Simulation summary

amorphous InGaZnO4 (cooled at 3 K/ps), O atom (bonded to 2 In, 1 Ga and 1 Zn; 2.71 Å from the defect) at interstitial H (charge -1; as H on metal; nearest metals Zn at 1.6 Å, Zn at 1.9 Å, In at 2.5 Å, Zn at 2.7 Å and In at 2.8 Å) by HSE06 on r²SCAN geometries (remark: such values missed their lab check; a learned potential made the glass; usually not the lowest form at this charge; includes a lasting rearrangement of the glass; the sign means little, as η is near 1) -> quadrupole coupling C_Q of ¹⁷O -2.52 MHz
bare NiSi(010), in the setting Pnma, whose b is the shortest axis, C atom (in C2H5; bonded to 2 H and C, and to Si of the surface; one of 2 alike) of reacted GaEt3 (split into C2H5Ga (on Ni) and 2 × C2H5 (on Si)), coverage 0.89 per nm² by PBEsol ΔSCF on r²SCAN+rVV10 geometries (remark: its lab check passed, but had no case like this; the thin slab distorts; the surface is metastable, as it has a lower form; other products may be lower) -> core-level C 1s binding energy (from the Fermi level, calibrated to one measured line) 283.83 eV
Si₂CN₄ (space group #41), boron substituting for silicon (B_Si) by r²SCAN -> distance from the B atom to its nearest neighbour, N (charge 0) 1.54 Å, displacement of the B atom from the lattice site (charge 0) 0.23 Å, distance from the B atom to its nearest neighbour, N (charge -1) 1.55 Å, displacement of the B atom from the lattice site (charge -1) 0.06 Å
gas-phase dissociative ionization e⁻ + TaCl(NMe2) → TaCl⁺ + NMe2 + 2 e⁻ by B2GP-PLYP-D3(BJ)//ωB97X-D3(BJ) (remark: not checked against measurements; a ground state's spin is unsure) -> thermochemical threshold energy at 0 K 11.82 eV
In-Ga-Zn oxide (amorphous, 2:1:2 metal atomic ratio), O atom (neighbours Zn at 1.95 Å (which has 4 O), In at 2.09 Å (6 O), In at 2.16 Å (6 O), In at 2.26 Å (6 O)), quenched sample no. 2, free of defects by LAK ΔSCF on r²SCAN geometries (remark: not checked against measurements; a learned potential made the glass) -> core-level O 1s binding-energy shift (relative to its element's mean in the defect-free film) -0.06 eV
gaseous SiBr3CH3 by PBE0-D3(BJ) -> C-H distance 1.09 Å, Si-C distance 1.84 Å, Si-Br distance 2.21 Å
bare ruthenium(0001) versus amorphous Al₂O₃, OH coverage 7.2 nm⁻², initial uptake of (1,3-cyclohexadiene)(p-cymene)ruthenium with no inhibitor, p_precursor = 10 Pa by transition-state theory on r²SCAN+rVV10 (no better than guessing on published processes) (remark: this method missed its lab check on sticking probabilities; first steps on ideal surfaces, not a film's selectivity; one patch of a glass that a learned potential made; the limits are for a further step that takes 1 s or no time; the slab has a lower form; this approach missed its lab check on selectivity; uptake on Al2O3 may be too low; uptake on Ru(0001) may be too high) -> lower limit of log10 of the uptake rate on Ru(0001) over that on Al2O3 (150 °C) 5.4, lower limit of log10 of the uptake rate on Ru(0001) over that on Al2O3 (250 °C) 5.7, lower limit of log10 of the uptake rate on Ru(0001) over that on Al2O3 (350 °C) 5.9, upper limit of log10 of the uptake rate on Ru(0001) over that on Al2O3 (150 °C) 15.0, upper limit of log10 of the uptake rate on Ru(0001) over that on Al2O3 (250 °C) 16.0, upper limit of log10 of the uptake rate on Ru(0001) over that on Al2O3 (350 °C) 16.6
cyclo[CH2CH2CH2CHCH] adsorbed on Si/Ti-terminated C54-TiSi2(131) (axes a < b < c) by optB88-vdW//rev-vdW-DF2 (remark: the same calculation in rev-vdW-DF2 missed its lab check on binding energies) -> harmonic free energy of adsorption at 10 Pa (200 °C) 0.12 eV, harmonic free energy of adsorption at 10 Pa (300 °C) 0.41 eV, harmonic free energy of adsorption at 10 Pa (400 °C) 0.69 eV
amorphous SiO₂ with surface trimethylsilyloxy (2.1 nm⁻²) and OH (2.1 nm⁻²) species, band of the umbrella of CH3 bonded to Si (9 modes per cell), 1.5 nm² surface cell by r²SCAN+rVV10 (remark: such values missed their lab check in r2SCAN+rVV10; one small patch, and a learned potential made the glass) -> harmonic wavenumber of the band's lowest mode 1261 cm-1, harmonic wavenumber of the band's highest mode 1280 cm-1, harmonic wavenumber (as seen by a field normal to the surface) 1274 cm-1, harmonic wavenumber (as seen by a field parallel to the surface) 1268 cm-1
fourth intermediate in the aqueous cleavage of the Si-N bond of Si(NHSiH3)(NH2)2-NHSiH3 (a cluster model of silicon nitride) by water (helped by H3PO4), 3 further explicit waters, etchant at 1 mol/L, associative path; at this point: adduct by ωB97M-V/SMD//B3LYP-D4 -> Si-N Wiberg bond order (bond to the leaving group) 0.48, intrinsic atomic orbital charge on the central Si 1.74 e, intrinsic atomic orbital charge on the leaving N -0.94 e, Si-O Wiberg bond order (new bond) 0.75
clean Si(001)-2×1, reaction Si4H10(g) → Si2H5* + Si2H5* (dissociative adsorption; the two halves go to facing atoms of two dimer rows) at whichever two nearby dimer atoms give the lowest path (bare Si and bare Si), 2.36 nm² cell by rev-vdW-DF2//r²SCAN+rVV10 (remark: not checked against measurements) -> adsorption energy before reaction (negative if bound) -0.93 eV, reaction energy (from the separated reactants to the product, at the best site found) -2.75 eV
gas-phase dissociative ionization e⁻ + 1-C4H8 → allyl⁺ + CH3 + 2 e⁻, parent molecule: 1-butene, allyl: allyl radical by CCSD(T)//ωB97X-D3(BJ) -> thermochemical threshold energy at 0 K 11.25 eV